LaAgZn2 (Pnma), (001) surface, 5.1 Å film / r2SCAN / D(E) averaged from about 0.2 eV below to about 0.2 eV above EF: 0.847 states/eV per atom
monoclinic BiO4Ru(001) surface (#14), slab thickness = 11.0 Å / LDA / D(E) averaged from about 0.2 eV below to about 0.2 eV above EF: 0.508 states/eV per atom
Ag2Pd3Pt, thin film exposing the (001) face, ~8 Å thick, indexed on the ordered crystal's axes, outermost Ag replaced by Cd / HSE06 / D(E) averaged from about 0.2 eV below to about 0.2 eV above EF: 0.532 states/eV per atom
monoclinic GaLa4Sb(100) surface (#15), slab thickness = 12.3 Å / PBEsol / D(E) averaged from about 0.2 eV below to about 0.2 eV above EF: 1.235 states/eV per atom